DFT results

1. Sc3AsTe3 (P21/m): r2SCAN+rVV10 elastic constant C46 1.8 GPa
2. tetragonal Ba2CoAuN (P4/mmm): r2SCAN elastic constant C11 104 GPa, elastic constant C12 32.8 GPa, elastic constant C13 20.9 GPa, elastic constant C33 204 GPa, elastic constant C44 18.7 GPa, elastic constant C66 18.4 GPa
3. monoclinic Sr2HfZrP4 (P2/m): r2SCAN elastic constant C44 68.2 GPa, elastic constant C55 67.8 GPa, elastic constant C66 55.9 GPa, elastic constant C15 -21.9 GPa, elastic constant C25 21.9 GPa, elastic constant C35 0.1 GPa
4. La2YBi3 (Immm): r2SCAN+rVV10 elastic constant C11 96.3 GPa, elastic constant C12 15.3 GPa, elastic constant C13 54.2 GPa, elastic constant C22 134 GPa, elastic constant C23 15.5 GPa, elastic constant C33 95.4 GPa
5. tetragonal Ti2FeNi9 (P4/mmm): r2SCAN elastic constant C11 305 GPa, elastic constant C12 168 GPa, elastic constant C13 165 GPa, elastic constant C33 308 GPa, elastic constant C44 143 GPa, elastic constant C66 141 GPa
6. monoclinic Mg2Au2Ga3 (C2/m): r2SCAN elastic constant C44 26.4 GPa, elastic constant C55 27.9 GPa, elastic constant C66 18.9 GPa, elastic constant C15 9.2 GPa, elastic constant C25 1.6 GPa, elastic constant C35 -0.6 GPa
7. monoclinic SrTi2O5 (C2): r2SCAN elastic constant C46 -13.7 GPa
8. cubic aluminium trifluoride (Im-3): r2SCAN elastic constant C11 184 GPa, elastic constant C12 -10.2 GPa, elastic constant C44 57.1 GPa
9. Ca2InTaO6 (C2/m): r2SCAN elastic constant C11 282 GPa, elastic constant C12 90.5 GPa, elastic constant C13 127 GPa, elastic constant C22 276 GPa, elastic constant C23 121 GPa, elastic constant C33 287 GPa
10. monoclinic Sr3ZnSn3 (C2/m): r2SCAN elastic constant C11 72.3 GPa, elastic constant C12 23.6 GPa, elastic constant C13 17.9 GPa, elastic constant C22 71.5 GPa, elastic constant C23 19.9 GPa, elastic constant C33 83.4 GPa
11. C16H8Cl3Cu2N4S4Se4 (P-1): r2SCAN+rVV10 elastic constant C11 28.4 GPa, elastic constant C12 8.9 GPa, elastic constant C13 9.3 GPa, elastic constant C22 29.0 GPa, elastic constant C23 18.5 GPa, elastic constant C33 36.7 GPa
12. orthorhombic KV4O10 (Cmcm): r2SCAN+U elastic constant C11 242 GPa, elastic constant C12 92.0 GPa, elastic constant C13 38.3 GPa, elastic constant C22 168 GPa, elastic constant C23 36.1 GPa, elastic constant C33 53.7 GPa